At the r2SCAN+rVV10 with HSE06 band edges level, KNdS2(0001) (R-3m) with an Y5Si3(0001) (P6_3/mcm) overlayer (remark: this method failed a lab check: a barrier's change between two metals on one substrate; 4f levels left out) shows an n-type SBH of 0.14 eV and a p-type SBH of 2.93 eV.
According to r2SCAN with HSE06 band edges, the CdSe(000-1)/GdSi interface (remark: this method failed a lab check: a barrier's change between two contacts on one III–V crystal; this method failed a lab check: a barrier's change between two nitrides or other such compounds on Si or Ge; 4f levels left out) has an n-type SBH of -0.10 eV and a p-type SBH of 1.51 eV.
At the r2SCAN with HSE06 band edges level, the InAlP2(110)/Pt2Si interface (remark: this method failed a lab check: a barrier's change between two contacts on one III–V crystal; this method failed a lab check: a barrier's change between two nitrides or other such compounds on Si or Ge) shows an n-type SBH of 1.04 eV and a p-type SBH of 1.19 eV.
At the r2SCAN with HSE06 band edges level, ScGa2 on InGaAs2(001) (remark: this method failed its lab check) shows an n-type SBH of -0.22 eV and a p-type SBH of 0.74 eV.
At the r2SCAN+rVV10 with HSE06 band edges level, Pm-3m NiAl(110) on F-43m CdSe(110) (remark: this method failed a lab check: a barrier's change between two metals on one substrate) shows an n-type SBH of -0.30 eV and a p-type SBH of 1.69 eV.
At the r2SCAN+rVV10 with HSE06 band edges level, a Tl(0001)/TiO2(101) (rutile type) stack shows an n-type SBH of 0.38 eV.
At the r2SCAN+rVV10 with HSE06 band edges level, a Fe(110)/rhombohedral oxyfluoride-structured YOF(0001) stack shows an n-type SBH of 2.92 eV.
At the r2SCAN with HSE06 band edges level, the SiGe(001)/TiIr interface (remark: this method failed its lab check) shows an n-type SBH of 0.57 eV and a p-type SBH of 0.46 eV.
At the r2SCAN+rVV10 with HSE06 band edges level, Cu2MgSiS4(110) (Pmn2_1) with a MoP(10-10) (P-6m2) overlayer (remark: this method failed a lab check: a barrier's change between two metals on one substrate) shows an n-type SBH of 1.95 eV and a p-type SBH of 1.16 eV.
According to r2SCAN with HSE06 band edges, the GaN(0001)/ScAg4 interface (remark: this method failed its lab check) has an n-type SBH of 0.44 eV and a p-type SBH of 2.72 eV.
According to r2SCAN+rVV10 with HSE06 band edges, Na3As(0001) (P6_3/mmc) with a RuAl(111) (Pm-3m) overlayer (remark: this method failed a lab check: a barrier's change between two metals on one substrate) has an n-type SBH of -0.45 eV and a p-type SBH of 1.17 eV.
According to r2SCAN with HSE06 band edges, the 4H-SiC(0001)/YGe interface (remark: this method failed its lab check) has an n-type SBH of 1.25 eV and a p-type SBH of 1.88 eV.
At the r2SCAN level, Ga in place of Si at the interface of CoSi2(111) on Si(111), type A (1.95×10¹⁴ per cm²) (remark: an idealized interface; this method failed its lab check) shows an n-type Schottky barrier Φ_Bn of 0.40 eV and a Schottky barrier height to p-type material, φ_Bp of 0.37 eV.
According to r2SCAN with hybrid band edges, the a-Si0.8Be0.2O1.8/GaN heterojunction (remark: a learned potential made the glass; this method failed a lab check: barrier for electrons) has a conduction band offset (CBO, the insulator relative to the semiconductor) of 4.283 eV.
At the r2SCAN+rVV10 with HSE06 band edges level, Ge(100) (Fd-3m) with a TaRu(101) (P4/mmm) overlayer (remark: this method failed a lab check: a barrier's change between two metals on one substrate) shows an n-type SBH of 0.54 eV and a p-type SBH of 0.13 eV.
At the r2SCAN with HSE06 band edges level, the 3C-SiC(001)/YCu5 interface (remark: this method failed its lab check) shows an n-type SBH of 0.45 eV and a p-type SBH of 1.78 eV.
At the r2SCAN+rVV10 with HSE06 band edges level, ThS2(001) (Pnma) with a PdCoO2(01-15) (R-3m) overlayer (remark: this method failed a lab check: a barrier's change between two metals on one substrate) shows an n-type SBH of 0.51 eV and a p-type SBH of 1.13 eV.
According to r2SCAN with HSE06 band edges, the Si(110)/Pd3P interface (remark: this method failed its lab check) has an n-type SBH of 0.57 eV and a p-type SBH of 0.55 eV.
According to r2SCAN with HSE06 band edges, the InAs(110)/K interface (remark: this method failed a lab check: a barrier's change between two contacts on one III–V crystal; this method failed a lab check: a barrier's change between two nitrides or other such compounds on Si or Ge) has an n-type SBH of -0.77 eV and a p-type SBH of 1.02 eV.
At the r2SCAN with HSE06 band edges level, the Si(001)/YSi interface, with B segregation (remark: this method failed its lab check) shows an n-type SBH of 0.57 eV and a p-type SBH of 0.55 eV.
According to r2SCAN with HSE06 band edges, the diamond(001)/Hf2Au interface (remark: this method failed its lab check) has an n-type SBH of 4.20 eV and a p-type SBH of 1.10 eV.
According to r2SCAN with HSE06 band edges, the β-Ga2O3(001)/Ag3Sb interface (remark: this method failed its lab check) has an n-type SBH of 1.03 eV and a p-type SBH of 3.16 eV.
According to r2SCAN with hybrid band edges, the a-Al0.6Hf0.4O1.24N0.31/SiGe3 heterojunction (remark: a learned potential made the glass; this method failed its lab check) has a conduction band offset (CBO, the insulator relative to the semiconductor) of 2.036 eV and a valence band offset (VBO, barrier for holes) of 2.65 eV.
According to r2SCAN+rVV10 with HSE06 band edges, Pt(001) on Sr-ended SrHfO3(010) (orthorhombic perovskite structure) has an n-type SBH of 2.91 eV.
At the r2SCAN with hybrid band edges level, amorphous Ta0.7P0.3O2.5 on InGaSb2 (remark: a learned potential made the glass; this method failed its lab check) shows a conduction band offset (CBO, the insulator relative to the semiconductor) of 1.949 eV and a valence band offset (VBO, barrier for holes) of 4.01 eV.
At the r2SCAN with HSE06 band edges level, the AlN(0001)/Pb interface (remark: this method failed its lab check) shows an n-type SBH of 1.95 eV and a p-type SBH of 3.65 eV.
At the r2SCAN+rVV10 with HSE06 band edges level, K2S3(110) (Cmc2_1) with a TiC(100) (Fm-3m) overlayer (remark: this method failed a lab check: a barrier's change between two metals on one substrate) shows an n-type SBH of 1.43 eV and a p-type SBH of 0.94 eV.
According to r2SCAN with hybrid band edges, the a-Al0.8Sc0.2O1.09N0.27/GaN heterojunction (remark: a learned potential made the glass; this method failed a lab check: barrier for electrons) has a conduction band offset (CBO, the insulator relative to the semiconductor) of 1.819 eV.
According to HSE06, Ge substituting for Si at the NiSi(001)/Si(001) interface (1.12×10¹⁴ per cm²) (remark: an idealized interface; the same calculation in r2SCAN failed its lab check) has an n-type Schottky barrier Φ_Bn of 0.89 eV and a Schottky barrier height to p-type material, φ_Bp of 0.26 eV.
At the r2SCAN+rVV10 with HSE06 band edges level, monolayer α-In2Se3 (octahedral In down) on HfTe2 (remark: this method failed a lab check: a barrier's change between two contacts, against spectra) shows an n-type SBH of -0.133 eV and a p-type SBH of 1.671 eV.
At the r2SCAN+rVV10 with HSE06 band edges level, VFeSb(110) (F-43m) with a WSi2(001) (I4/mmm) overlayer (remark: this method failed a lab check: a barrier's change between two metals on one substrate) shows an n-type SBH of 0.43 eV and a p-type SBH of 1.01 eV.
At the r2SCAN with HSE06 band edges level, the diamond(001)/Er3Si5 interface (remark: this method failed its lab check; 4f levels left out) shows an n-type SBH of 4.31 eV and a p-type SBH of 0.99 eV.